Simulation summary

DFT-PBEsol run on Ge3Si3N8 (Pm), neutral N vacancy (site 4 of 8), 28-atom simulation cell, with respect to the elemental phases finished: formation enthalpy = 4.54 eV
DFT-r2SCAN run on Mg2STe (P3m1) finished: cell volume per atom = 27.8 Å3/atom